First-principles data

r2SCAN+rVV10 gives DyNaSe2 [R-3m] a mn* parallel to the (001) plane of 0.43 m₀ and an effective mass of electrons along the crystallographic c axis of 0.66 m₀.

r2SCAN+rVV10 gives TaAlS4 [P2/m] an effective mass of electrons along the crystallographic b axis of 0.11 m₀, an electron effective mass along a direction 11° from [101] of 0.56 m₀ and an electron effective mass along a direction 9° from [10−1] of 2.3 m₀.

r2SCAN gives indium tellurate (In2TeO6) [Pnnm] an effective mass of electrons along the crystallographic c axis of 0.28 m₀, an effective mass of electrons along the crystallographic b axis of 0.29 m₀ and an electron effective mass along a of 0.36 m₀.

r2SCAN+rVV10 predicts that RhInF6 [C2/m] has an electron effective mass along a direction 4° from [10−1] of 1.1 m₀, an electron effective mass along a direction 4° from [101] of 2.7 m₀ and an effective mass of electrons along the crystallographic b axis of 31 m₀.